DFT (PBEsol) run on monoclinic silver(II) oxide finished: lattice parameter a = 5.710 Å, unit-cell edge length b = 3.539 Å, c-axis length = 5.508 Å, calculated density = 7.750 g/cc, mean NN distance = 2.042 Å, ∠(a, c) of the conventional cell = 107.5 degrees [measured: density = 7.483 g/cm³ (298 K)]
DFT (PBEsol) run on orthorhombic CdSbSnBr in #59, under uniaxial strain of +1.5% in the [010] direction finished: lattice parameter a = 4.053 Å, unit-cell edge length b = 4.316 Å, c-axis length = 12.55 Å, calculated density = 6.547 g/cc, mean NN distance = 3.029 Å, smallest first-neighbour distance of cadmium = 2.946 Å
DFT (PBEsol) run on monoclinic RuCo in #6, +0.75% (001) biaxial strain finished: lattice parameter a = 4.473 Å, unit-cell edge length b = 2.601 Å, c-axis length = 8.417 Å, calculated density = 11.04 g/cc, mean NN distance = 2.521 Å, smallest first-neighbour distance of ruthenium = 2.514 Å
DFT (PBEsol) run on monoclinic MnZnS2 in #8, -1.5% (010) biaxial strain finished: lattice parameter a = 6.390 Å, unit-cell edge length b = 3.868 Å, c-axis length = 6.569 Å, calculated density = 3.984 g/cc, mean NN distance = 2.291 Å, smallest first-neighbour distance of manganese = 2.282 Å